DFT results

We ran PBEsol on HSE06 geometries on a V$_\text{Ga}$-Sn$_\text{Ga}$ pair in GaN (gallium nitride) (charge -1, spin 1/2, about C1 symmetry, nucleus: Ga with 4 N at 1.92 to 1.96 Å, 1.92 Å from the atom with the most spin, the lower in isotropic coupling's size of 2 such) and found that its quadrupole coupling eQVzz/h of ⁶⁹Ga is 13.1 MHz and its net spin on the atom (in its Voronoi cell) is -0.002 electrons.